Computed values

Task: estimate the r2SCAN+rVV10 result for ZrTiWTe6 (P312, No. 149) (remark: doubtful: the cell and its end members may not have kept one structure).
Answer: energy of mixing from ZrTi2Te6 and ZrW2Te6 in the P-31m structure 14.93 meV/atom